Calculated properties

[PBEsol at r2SCAN's lattice] sapphire (aluminium oxide), Ge-for-Al substitution paired with a Si-for-Al substitution, charge -2, C3 symmetry, local vibrational mode: the 2nd highest of 2 (remark: its lab check passed, but had no case like this; may lie within the host's longitudinal optical band): harmonic vibrational frequency = 882 cm^-1
[r2SCAN+rVV10] bare GaSb(110), reaction Ga(CH3)3(g) → Ga(CH3)2* + CH3* (dissociative adsorption; Ga(CH3)2 goes to the Sb atom and CH3 to the Ga atom) at two bonded surface atoms (bare Ga and bare Sb), surface supercell of 1.58 nm²: Bader charge of the reacting Sb atom at the transition state = -0.52 e, Bader charge of the reacting C atom at the transition state = -0.50 e
[r2SCAN with HSE06 band edges] zircon-type ZrSiO4, Ta-for-Si substitution (remark: the carriers may be the host's own; a charge may not be stable; a further charge may be stable; this method missed its lab check): lowest stable net charge = -3 e
[B3LYP-D4/C-PCM] first saddle point on the reaction path for Al–As bond rupture by HCl in water-solvated Al(OH)2(H2O)-AsH2 (cluster model for AlAs), 3 further explicit waters, etchant at 1 mol/L, its parts already together, direct path with no adduct; at this point: H transfer: d(Al–As) for the bond to the leaving group = 2.471 Å, magnitude of the imaginary wavenumber = 1016 cm^-1
[optB86b-vdW on r2SCAN geometries] hexagonal zirconium boride in P6/mmm, #191, vacancy-mediated migration of Ti, substitutional on the Zr site, paired with a Zr vacancy, chemical potentials limited by the elemental phases or spontaneous vacancy formation, competing compounds neglected (remark: the same calculation in r2SCAN missed its lab check; may not be converged with the cell's size; diffusion in real samples may be far faster): Zr-rich activation energy for diffusion via equilibrium vacancies = 11.12 eV, B-rich activation energy for diffusion via equilibrium vacancies = 7.96 eV
[RPBE ΔSCF on r2SCAN+rVV10 geometries] Pt(111) (clean surface), C atom (in C6H18N3Ti; bonded to 3 H and N; one of 6 alike) of the adsorbed product of the step Ti(NMe2)4 → Ti(NMe2)3* + NMe2*, at a coverage of 0.94/nm² (remark: its lab check passed, but had no case like this; the program warned about the relaxation's electronic state; the product may have lower forms): C 1s binding energy (referenced to the Fermi level, calibrated to one measured line) = 285.22 eV
[binary-encounter-Bethe (BEB) theory on G0W0 levels//ωB97X-D3(BJ)] gaseous Mo(MeCp)(NO), name: (methylcyclopentadienyl)(nitrosyl)molybdenum (remark: not checked against measurements; a ground state's spin is unsure): total electron impact ionisation cross-section at 50 eV = 24.0 Å², total electron impact ionisation cross-section at 70 eV = 25.2 Å², total electron impact ionisation cross-section at 100 eV = 24.5 Å², total electron impact ionisation cross-section at 200 eV = 19.4 Å², total electron impact ionisation cross-section at 500 eV = 11.5 Å², total electron impact ionisation cross-section at 1000 eV = 6.95 Å²
[PBEsol on rescaled r2SCAN geometries] TiSi2 in Fddd, free-standing 0.87 nm thick (111) film, with a the shortest axis and c the longest, 14 atomic layers, both faces Si-terminated and cut 0.28 Å above the next Si layer, with 4.4 F atoms/nm² adsorbed in an ordered layer on the top face, 300 K, current along [1-10] (remark: not checked against measurements): Sharvin conductance per width G_Sh/W at a Fermi-level offset of -0.2 eV = 3.57 G₀/nm, Sharvin conductance per width G_Sh/W at a Fermi-level offset of -0.1 eV = 3.90 G₀/nm, Sharvin conductance per width G_Sh/W at a Fermi-level offset of +0.1 eV = 3.62 G₀/nm, Sharvin conductance per width G_Sh/W at a Fermi-level offset of +0.2 eV = 2.86 G₀/nm
[r2SCAN + transition-state theory] interstitial H in amorphous In-Ge oxide (In:Ge = 5:1), mean over samples (remark: a learned potential made the glass; the activation energy is too high, to judge by measurements on In-Ga-Zn oxides): log10 of the defect diffusion coefficient in cm²/s at 100 °C, with the Fermi level at the CBM and trapping at charge -1 = -16.9, log10 of the defect diffusion coefficient in cm²/s at 200 °C, with the Fermi level at the CBM and trapping at charge -1 = -13.8, log10 of the defect diffusion coefficient in cm²/s at 300 °C, with the Fermi level at the CBM and trapping at charge -1 = -11.7, log10 of the defect diffusion coefficient in cm²/s at 400 °C, with the Fermi level at the CBM and trapping at charge -1 = -10.3
[rev-vdW-DF2] unmodified copper (110), ordered monolayer of the phosphonic acid C12H27O3P (R-PO(OH)2 → RPO3H* + ½ H2, R = dodecyl) (remark: not checked against measurements; a thicker slab binds a little more weakly; a small difference, which magnifies errors): ΔE per added molecule (3.19 → 3.72 molecules/nm², ΔE < 0 favorable) = -3.7 eV, ΔE per added molecule (3.72 → 4.46 molecules/nm², ΔE < 0 favorable) = -3.3 eV
[r2SCAN] Ba/Nb co-substituted Pca2₁ ZrO2 (Ba on 6.25% of cation sites, Nb on 12.5% of cation sites), zero stress, one Zr26Nb4Ba2O64 SQS supercell, coherent switching path through the t-phase (remark: not checked against measurements): ferroelectric switching energy barrier = 23.5 meV per formula unit, relative energy of the reversed state (initial state = 0, dopants not redistributed) = -22.2 meV per formula unit, spontaneous polarisation along c, taken as half the switched charge = 48.5 μC/cm²
[r2SCAN on r2SCAN+rVV10 geometries] Si(100)-(2×1) slab with one OH at the same end of every dimer in a row and one H at the opposite end, surface Si atom (bonded to H and 2 Si, and to C of the adsorbate; 1.4 Å below the adsorbate-free surface's top heavy atom) beside reacted C2H2 (inserted into a surface Si-Si bond), at a coverage of 0.85/nm² (remark: the surface is metastable, as it has a lower form; other products may be lower): Bader charge on Si in the ground state = 1.34 e, Bader charge on core-ionised Si, counting the hole's positive charge = 0.13 e
[RPBE//r2SCAN+rVV10] uncovered GaAs (110) crystal face, etch step *GaF + F2(g) → *GaF-F + F (on 1 As), where F is shared with Ga (F2 splitting its F-F bond; once the site has reacted with 1 F2), in-plane cell area of 1.35 nm² (remark: not checked against measurements; a barrierless path may exist; a higher saddle may lie on the way; a lower path may exist; the molecule first splits at other atoms; the saddle covers only a later part of the step; the saddle covers only part of the step): reverse barrier = -0.01 eV
[rev-vdW-DF2] Ir(CH2CHCH2)(CO)3 on CO-precovered Ir(211) (7.7 CO/nm²), A = 1.82 nm² (remark: an adsorbed state may be short-lived; it may split as it lands): net Bader charge of the adsorbate = -0.14 e, Δφ on adsorption = -0.19 eV, maximum harmonic vibrational wavenumber of the adsorbate = 3116 cm^-1
[HSE06 on r2SCAN geometries] amorphous gallium zinc oxide with an atomic Ga:Zn ratio of 2:1, O atom (bonded to 3 Ga; 3.81 Å from the defect) at interstitial H (charge -1; as H on metal; nearest metals Zn at 1.7 Å, Ga at 1.7 Å, Ga at 3.2 Å, Ga at 3.3 Å and Ga at 3.4 Å) (remark: such values missed their lab check; a learned potential made the glass; usually not the lowest form at this charge; includes a lasting rearrangement of the glass): C_Q (e²qQ/h) of ¹⁷O = 6.89 MHz
[HISS] wurtzite gallium mononitride in P6_3mc, #186, Fe-for-Ga substitution paired with interstitial N, overall spin moment 4 μB when the defect charge is 0, 3 μB when it is -1: total mass-weighted distortion ΔQ (0/-1) = 1.51 amu^½ Å, peak atomic displacement for the 0/-1 charge-state pair = 0.11 Å
[r2SCAN] amorphous InGaZnO4 cooled from the melt at 3 K/ps, Zn atom (bonded to 4 O; 3.25 Å from the defect) at an O vacancy holding one H (charge -1; as H on metal; the missing O was bonded to 1 In, 1 Ga and 1 Zn; nearest metals Ga at 1.6 Å, In at 1.9 Å, Zn at 1.9 Å, Ga at 3.2 Å and In at 3.5 Å) (remark: not checked against measurements; a learned potential made the glass; metals trap two of the electrons, and in HSE06 such forms are almost never as stable as charge +1; includes a lasting rearrangement of the glass; without the cell's charged background, about 0.2 eV higher per unit of positive charge; with the core hole its sign may differ): Zn 1s BE shift (initial state only) vs. mean Zn BE of the defect-free film = 0.17 eV, change in the atom's initial-state Zn 1s binding energy on introducing the defect = -0.03 eV
[RPBE] a Ga dangling bond (backed by three N) near the interface of SiO2 on the polar faces of Al0.25Ga0.75N, 0.6 Å into the Al0.25Ga0.75N from interface 1, the metal face, (0001), of Al0.25Ga0.75N against SiO2, total charge 0, reaction: among the atoms of Ga• + H2S, a step that breaks Ga-O and S-H and forms Al-S, Ga-O and O-H (remark: one path at one site in one model; a more direct path may be much lower; not checked against measurements): energy of the transition state with respect to the neutral dangling bond plus free H2S = 1.91 eV
[LDA on r2SCAN+rVV10 geometries] unsupported 6-cation-layer (100) slab cleaved from ferroelectric o-HfO2 (Pca21), polarization along c, 1×2 in-plane cell, no adsorbates, 1 Zr-for-Hf substitutions per 51 Å² cell, dopants one cation layer below the surface (remark: not checked against measurements): solution energy (taking up monoclinic ZrO2 and giving off monoclinic HfO2) = -0.037 eV per Zr, doping-induced shift of the dopant-side vacuum level relative to the far-side vacuum level = -0.04 eV
[HSE06] cubic magnesium monoxide in Fm-3m, #225, Hg-for-Mg substitution, overall spin moment 1 μB when the defect charge is -1, 0 μB when it is -2: total mass-weighted distortion ΔQ (-1/-2) = 1.22 amu^½ Å, peak atomic displacement for the -1/-2 charge-state pair = 0.09 Å
[rev-vdW-DF2] the reaction AlCl3* → AlCl2* + Cl* on Al-terminated Al3Ta(110) precovered with 3.6 N(CH3)2 per nm², 1.4 nm² cell (remark: this method missed its lab check on clean surfaces' barriers; no saddle, and the path may rise further): proposed-path barrier height above the adsorbed initial state = 0.89 eV, maximum energy along the proposed reaction path, relative to the gas-phase reactant = -0.89 eV
[ωB97M-V with measured sublimation enthalpies and rev-vdW-DF2's formation energy of the solid] reaction Ni(CH2CHCH2)2(g) + 2 Si2H6(g) → NiSi2(s) + 2 SiH3CH2CHCH2(g) + 3 H2(g) (remark: this method missed its lab check): Δ_rH(298 K) = -3.70 eV
[transition-state theory with Eckart tunneling on r2SCAN-D4//ωB97X-D3(BJ)] gas-phase reaction TaI5 + PH3 → Ta(PH2)I4 + HI (remark: the same calculation in ωB97M-V missed its lab check on rates): log10(k_∞/cm³ molecule⁻¹ s⁻¹) at 100 °C = -23.0, log10(k_∞/cm³ molecule⁻¹ s⁻¹) at 200 °C = -21.0, log10(k_∞/cm³ molecule⁻¹ s⁻¹) at 300 °C = -19.6, log10(k_∞/cm³ molecule⁻¹ s⁻¹) at 400 °C = -18.6
[DD-PBE0 on r2SCAN geometries] single interstitial Co atom in a-La2Hf2O7, most stable site in each amorphous cell, cell-averaged (remark: not checked against measurements; a learned potential made the glass; an electronic state is unsure): acceptor level (0/1-) above E_v = 4.85 eV
[r2SCAN] non-crystalline In–Ga–Zn oxide with [In]:[Ga]:[Zn] = 2:3:1, O atom (bonded to 1 In, 2 Ga and 1 Zn; 3.74 Å from the defect) at interstitial H (charge +1; as a hydroxyl; nearest metals Ga at 2.5 Å, In at 2.6 Å, In at 2.6 Å, In at 2.8 Å and Zn at 3.2 Å) (remark: such values missed their lab check; a learned potential made the glass; includes a lasting rearrangement of the glass): C_Q (e²qQ/h) of ¹⁷O = -1.42 MHz, quadrupole asymmetry parameter η = 0.26
[rev-vdW-DF2] TS for inward diffusion of B at Al-terminated NiAl(100), 1.5 × 10¹⁴ B atoms/cm², between the preferred adsorption site and the preferred site up to 2.15 Å below the surface (remark: the saddle leads to a state with a displaced host atom): lower frequency of the two B modes orthogonal to the reaction coordinate in a rigid host = 405 cm^-1, larger of the two boron normal-mode frequencies transverse to the reaction path with the host immobilized = 678 cm^-1
[ωB97M-V//ωB97X-D3(BJ)] gas-phase ligand exchange Co(acac)2 + SiH2I2 → Co(acac)I + SiH2IOC(CH3)(CHC(CH3)(O)), acac: acetylacetonate (remark: not checked against measurements): enthalpy of reaction at 298 K = 15.7 kJ mol⁻¹, ΔG_r at 1 bar and 100 °C = 8.7 kJ mol⁻¹, ΔG_r at 1 bar and 200 °C = 6.8 kJ mol⁻¹, ΔG_r at 1 bar and 300 °C = 4.9 kJ mol⁻¹, ΔG_r at 1 bar and 400 °C = 3.1 kJ mol⁻¹
[HISS] zinc-blende boron monoarsenide, Mn-for-B substitution, overall spin moment 4 μB when the defect charge is 0, 5 μB when it is -1 (remark: such values missed their lab check): relaxation energy in charge state 0, from the equilibrium geometry of charge state -1 = 0.11 eV, S_HR in charge state 0, from the geometry of charge state -1 = 4.6, effective vibrational energy ħΩ of the charge 0 state along the 0/-1 configuration coordinate = 23 meV, relaxation energy in charge state -1, from the equilibrium geometry of charge state 0 = 0.11 eV, S_HR in charge state -1, from the geometry of charge state 0 = 4.5, effective vibrational energy ħΩ of the charge -1 state along the 0/-1 configuration coordinate = 24 meV
[LAK on r2SCAN geometries] amorphous indium zinc oxide with an atomic In:Zn ratio of 5:1, O atom (neighbours In at 2.17 Å (which has 6 O), In at 2.17 Å (6 O), In at 2.24 Å (6 O), In at 2.30 Å (5 O); 2.86 Å from the defect) at an O vacancy with one H 2.1 Å away (charge -1; as H on metal; the missing O was bonded to 3 In; the metals nearest to the vacant site are In at 1.7 Å, In at 1.8 Å, In at 2.2 Å, In at 3.6 Å and In at 3.9 Å) (remark: such values missed their lab check; a learned potential made the glass; the structure isn't a minimum in HSE06; metals trap two of the electrons, and in HSE06 such forms are almost never as stable as charge +1): C_Q (e²qQ/h) of ¹⁷O = -2.82 MHz, quadrupole asymmetry parameter η = 0.56
[rev-vdW-DF2] WOF4 adsorbed on the silicon-terminated (112) face of tetragonal WSi2 already covered with 12.9 oxygen atoms per square nanometer, A = 1.24 nm² (remark: this method missed its lab check on clean surfaces; the surface itself rearranges; it may split as it lands; may include a further rebuilding of the surface): binding energy to the surface (negative if bound) = -0.54 eV, coverage-induced change in adsorption energy from the clean surface (positive if weaker) = 0.02 eV
[rev-vdW-DF2] WSSe/WSSe bilayer whose lower layer has its S side up and upper layer its S side down (Se-W-S then S-W-Se from the bottom), sliding from AbA BcB to AbA CaC, 8 GPa out-of-plane compression, bottom-to-top site notation, anions capitalized (remark: not checked against measurements): cell parameter a (kept at the isolated-layer value) = 3.234 Å, change in the electrostatic potential discontinuity, top-side minus bottom-side vacuum = 325.5 mV, reversible 2D polarisation P_⊥ (half the absolute change in perpendicular dipole moment per unit area) = 1.441 pC/m, C11 component of the monolayer's 2D stiffness tensor = 137.3 N/m, C12 component of the monolayer's 2D stiffness tensor = 26.4 N/m
[r2SCAN] BN in F-43m, Sn migration by the interstitial mechanism, path: the lowest for long-range travel, charge +2 (remark: not checked against measurements): E_mig = 7.05 eV